{"compound": "AlIn2Sb3", "space_group": "I-4m2, no. 119", "system": "temperature: 300, mass of: Al, mass: 62.0", "method": "Boltzmann equation in r2SCAN+rVV10, with Al's mass set to 62", "Tr(κph)/3 at T = 300 K from the phonon Boltzmann equation at the r2SCAN level, with one atomic species assigned a different mass [W m-1 K-1]": 11.38, "phonon thermal conductivity κph in the highest-κ direction at 300 K, from the Boltzmann equation with r2SCAN and a modified mass for one element [W m-1 K-1]": 12.97, "lowest directional κL at 300 K (r2SCAN, phonon BTE, mass of one element altered) [W m-1 K-1]": 8.19, "κ_lat anisotropy ratio (max/min) at 300 K from the r2SCAN phonon BTE with mass substitution on a single element": 1.58, "κ_lat (avg., isotopically pure, 300 K, r2SCAN-BTE, mass of one element modified) [W m-1 K-1]": 11.43, "average frequency-normalised phonon broadening at 300 K from Boltzmann transport in r2SCAN with a modified mass for one element [%]": 0.80}
{"compound": "W18O49", "space_group": "P2/m", "method": "r2SCAN+U", "largest atomic magnetic moment [Bohr magnetons]": 0.51, "magnetisation μ0M [T]": 0.00, "modulus of the electron spin polarization P(EF) [%]": 0.00, "energetic preference for ferromagnetism over the lowest-lying alternative ordering [meV per magnetic atom]": -9}
{"compound": "Ti2V", "space_group": "I4/mmm, no. 139", "method": "r2SCAN", "enthalpy of formation [eV/atom]": 0.0}
{"compound": "HgMg2Te3", "space_group": "Cmc2_1, no. 36", "method": "HSE06", "calculated band gap [eV]": 2.1}